Simulation summary

crystal & symmetry & theory & remark & formation energy referenced to the I4/mmm phases of Cs2CuMnCl6 and Cs2CuMnI6 [meV atom⁻¹] \\
\hline
Cs2CuMnI3Cl3 & Fmm2 & TM & doubtful: it includes the strain energy of another functional's geometry & 28.91 \\
Cs2CuMnI5Cl & Fmm2 & TM & doubtful: it includes the strain energy of another functional's geometry & 11.42 \\